First-principles data

RPBE predicts that Al at the Σ9 (221)[1-10] symmetric tilt grain boundary in fcc Cu (1.3 solute atoms per nm²) (remark: the same calculation in r2SCAN missed its lab check; the solute's site lies off the boundary plane) has a segregation energy at the most favorable segregation site, referenced to the lowest-energy bulk Cu site (negative means segregation is favorable) of -0.01 eV.